Simulation summary

compound; system; method; remark; mean length of the stretching bonds [Å]; Cartesian force constant between the bond's two atoms (along the bond) [eV/Å²]
α-cristobalite SiO₂(101) surface with 4.9 single silanol groups per nm²; band of the antisymmetric C-H stretch of CH3 bonded to C (4 modes per cell) at the reacting site after the step O-H* + SiMe3(NEt2) → O-SiMe2(NEt2)* + CH4, supercell cross-section 1.6 nm²; r²SCAN+rVV10; the product may have lower forms; 1.093; 29.9